Simulation summary

MoNi2Al (space group P4/mmm) was studied in HSE, where its formation energy equals -0.26 eV per atom.
Within r²SCAN, Bi2FLuO4 (space group #12) is found to have a formation energy of -2.27 eV per atom.
AlGaS2Te (space group #36) was studied in MACE-MPA-0+D3(BJ) (machine-learned potential), where its formation energy equals -0.71 eV per atom.
NaCd2GaSe4 (sodium cadmium gallium selenide) (space group #31) was studied in GGA-PBEsol, where its formation energy equals -0.68 eV per atom.
Within LDA, Au5Si (gold silicide) (space group #189) (remark: doubtful: it includes the strain energy of another functional's geometry) is found to have a formation energy of 0.06 eV per atom.
Rb2ScGaBr6 (space group R-3) was studied in WC, where its formation energy equals -1.79 eV per atom.
CaHfLi2Se5Sr (space group #8) was studied in BEEF-vdW, where its formation energy equals -1.59 eV per atom.
GeHfO8Sn2 (space group #71) was studied in LDA (remark: doubtful: it includes the strain energy of another functional's geometry), where its formation energy equals -2.43 eV per atom.